DFT results

Crystal	Space group	Method	Result	experimental value
Rh	Fm-3m	r2SCAN meta-GGA	bulk modulus K 283 GPa	bulk modulus 276 GPa (fcc, 298 K, annealed)
SnCd2GeO6	R3, No. 146	HSE06 hybrid DFT	calculated energy gap 2.69 eV	-